First-principles data

Formula  Space group  System  Method  Substitution energy E_sub [eV]
In8P7As  Pmmm  Ge substituting for In (site 1 of 4), 1 in 16  MACE-MPA-0 (machine-learned potential)  0.25